Computed values

* Li3Cl2Br [P-6m2]: MACE-MPA-0 (machine-learned potential) lowest ω_opt(Γ) (< 0 if imaginary) 15.07 cm-1
* Bi4SeTe5, freestanding sheet, +1% uniaxial strain along a shortest lattice vector: PBEsol+D3 (remark: doubtful) IP 5.69 eV